Computed values

* Fe₄Co₄CO [Pmmm]: DFT-PBEsol energy of formation -0.04 eV per atom
* PtFeNi6 [Fm-3m]: DFT-PBEsol energy of formation -0.06 eV per atom
* Ge₃Hf₃N₈ [P-6]: DFT-PBEsol energy of formation -0.81 eV per atom
* Ga₄TeSe₂S [P3m1]: r2SCAN+D3(BJ) (remark: doubtful: it includes the strain energy of another functional's geometry) energy of formation -0.62 eV per atom
* Hf₂LaNaO₆ [I-42m]: DFT-PBE energy of formation -3.28 eV per atom
* Sb₂CuSn [Fm-3m]: MACE-MPA-0 (machine-learned potential) energy of formation 0.32 eV per atom
* Al₂InSc₂N₅ [Immm]: DFT-PBE (remark: doubtful: it includes the strain energy of another functional's geometry) energy of formation -1.07 eV per atom
* Fe7Co [Im-3m]: DFT (LDA) energy of formation 0.01 eV per atom
* ScGe₂SbSe₅ [P3m1]: DFT (LDA) (remark: doubtful: it includes the strain energy of another functional's geometry) energy of formation -0.63 eV per atom
* ZrHf₃CN₃ [R3m]: DFT-PBE energy of formation -1.59 eV per atom
* ZnBaRb₂F₆ [P4/mmm]: PET-MAD-S 1.6+D3(BJ) (machine-learned potential) energy of formation -3.13 eV per atom
* ScGeSbTe4 [P2]: SCAN (remark: doubtful: it includes the strain energy of another functional's geometry) energy of formation -0.41 eV per atom